Q: What does PET-OMat-S (machine-learned potential) give for LuCuAl4Ge2 [R-3m] (remark: without LO-TO splitting)?
A: The highest phonon wavenumber at q = 0 (without LO–TO splitting) is 295 cm^-1.

Task: estimate the MACE-MPA-0 (machine-learned potential) result for the barium gallium silicide Ba$_4$Ga$_3$Si [Pmm2, no. 25] (remark: without LO-TO splitting).
Answer: highest phonon wavenumber at q = 0 (without LO–TO splitting) 193 cm^-1